Calculated properties

When interstitial palladium in β-molybdenum disilicide (under the most favourable growth conditions for the dopant, Δμ_Pd = -0.78 eV relative to the elemental phase) is calculated with r2SCAN with HSE06 band edges (remark: an unsure finite-size correction; a lower state may be missing; not checked against measurements), the formation energy at the VBM for charge state 0 is 5.09 eV, the formation energy at the VBM for charge state -2 is 6.20 eV, the formation energy at the VBM for charge state -4 is 7.48 eV and the formation energy (E_F = E_g/2) is 5.09 eV.
We ran r2SCAN with HSE06 band edges on a substitutional phosphorus impurity at the oxygen site in C-type dysprosia (growth conditions Δμ_P = 0 eV and Δμ_O = 0 eV, measured from the elemental solids or gases) (remark: the guest's 4f shell is frozen; not checked against measurements) and found that its formation energy at the VBM for charge state +3 is -0.93 eV and its formation energy at the VBM for charge state +2 is 1.84 eV.
When interstitial Mo in monoclinic ZrO2 (space group P21/c) (in the growth that favours it most, with chemical potentials relative to the elements of 0 eV for Mo) is calculated with r2SCAN with HSE06 band edges (remark: a lower state may be missing; not checked against measurements), the formation energy at the VBM for charge state -1 is 10.04 eV and the formation energy at the VBM for charge state -2 is 14.97 eV.
We ran hybrid DFT (HSE06) on Cd on Al's site in GaAl3P4 (space group P-43m) (an ordered alloy, with the pure elements as reservoirs) (remark: not converged with the cell's size; not checked against measurements) and found that its formation energy at the VBM for charge state 0 is 2.72 eV.
We ran r2SCAN+rVV10 with HSE06 band edges + a polaron self-interaction correction on a substitutional arsenic impurity at the cadmium site in zincblende cadmium telluride (space group #216) (growth conditions chosen to minimise the dopant's formation energy, chemical potentials of 0 eV (As) and -1.02 eV (Cd) referenced to the elements) (remark: not checked against measurements) and found that its formation energy at the VBM for charge state 0 is 1.51 eV.
We ran r2SCAN with HSE06 band edges on interstitial lithium in InAlP2 (space group #115) (under the most favourable growth conditions for the dopant, Δμ_Li = -0.98 eV relative to the elemental phase) (remark: a lower state may be missing; not checked against measurements) and found that its formation energy at the VBM for charge state +1 is -0.70 eV and its formation energy (E_F = E_g/2) is 0.44 eV.
We ran r2SCAN+rVV10 with HSE06 band edges on a substitutional silver impurity at the antimony site in orthorhombic antimony triselenide (at the 4c position, 6 × Se at ⟨d⟩ = 2.95 Å, under the growth limit most favourable to the dopant (Δμ_Ag = -0.16 eV, Δμ_Sb = -0.65 eV, zero = pure element)) (remark: not checked against measurements) and found that its formation energy at the VBM for charge state +2 is 0.80 eV and its formation energy at the VBM for charge state +1 is 0.75 eV.
When a substitutional vanadium impurity at the lead site in orthorhombic PZO (4h site, 8 O nearest neighbors, mean bond length 2.73 Å, growth limit giving the lowest formation energy, Δμ(V) = -3.65 eV and Δμ(Pb) = 0 eV vs. the elemental phases) is calculated with r2SCAN with HSE06 band edges (remark: not checked against measurements), the formation energy at the VBM for charge state +3 is -3.39 eV, the formation energy at the VBM for charge state +2 is -1.67 eV, the formation energy at the VBM for charge state +1 is 0.36 eV, the formation energy at the VBM for charge state 0 is 3.01 eV, the formation energy at the VBM for charge state -1 is 6.60 eV and the formation energy at the VBM for charge state -2 is 10.06 eV.
We ran hybrid DFT (HSE06) on a substitutional rhodium impurity at the beryllium site in wurtzite beryllia (space group #186) (chemical potentials referenced to the elemental phases) (remark: a hybrid suits this metal reservoir poorly; not checked against measurements) and found that its formation energy at the VBM for charge state -1 is 13.68 eV, its formation energy at the VBM for charge state -2 is 20.70 eV and its formation energy at the VBM for charge state -3 is 28.46 eV.
We ran r2SCAN with HSE06 band edges + a polaron self-interaction correction on a substitutional silver impurity at the aluminum site in ScAl7N8 (space group #8) (ordered alloy, 2a site coordinated by 4 N at an average distance of 1.91 Å, under the growth conditions most favorable for this defect, Δμ_Ag = 0 eV and Δμ_Al = -2.23 eV relative to the elemental phases) (remark: the host itself is unstable; the chemical potentials are unsure; not checked against measurements) and found that its formation energy at the VBM for charge state -1 is 7.26 eV.
We ran r2SCAN+rVV10 with HSE06 band edges on a substitutional chromium impurity at the bismuth site in rhombohedral bismuth(III) selenide (space group #166) (growth conditions chosen to minimise the dopant's formation energy, chemical potentials of -1.02 eV (Cr) and 0 eV (Bi) referenced to the elements) (remark: the defect may not keep this charge in a larger cell; not checked against measurements) and found that its formation energy at the VBM for charge state -1 is 1.70 eV.
We ran r2SCAN with HSE06 band edges on a substitutional calcium impurity at the lithium site in ferroelectric LN (space group #161) (growth conditions chosen to minimise the dopant's formation energy, chemical potentials of -3.64 eV (Ca) and -1.75 eV (Li) referenced to the elements) (remark: not checked against measurements) and found that its formation energy at the VBM for charge state +1 is -3.16 eV and its formation energy (E_F = E_g/2) is -0.64 eV.